Simulation summary

| Formula | Space group | Case | Method | Result |
|---|---|---|---|---|
| CrIrSc2O8 | Cmmm, no. 65 | - | vdW-DF-cx | magnetic moment per atom 0.2 μB per atom |
| Cu2LaSrGe12 | I4/mmm, no. 139 | +0.5% biaxial strain in the (100) plane | r²SCAN | unit-cell parameter c 13.38 angstrom; calculated density 6.156 g/cm³; average nearest-neighbor distance 2.600 angstrom; shortest Cu–neighbor distance in the first coordination shell 2.610 angstrom; longest Cu bond length in the first coordination shell 2.924 angstrom; out-of-plane strain normal to (100) -0.531 % |